| Crystal | System | Theory | Remark | Dopant or impurity segregation energy, bulk Ir substitutional site as zero (negative if trapped) [eV] |
|---|---|---|---|---|
| Si at the Σ9 (221)[1-10] symmetric tilt grain boundary in fcc Ir | substituting on the most compressed Ir site, one solute atom per 0.89 nm² | r2SCAN | this method missed its lab check | -0.04 |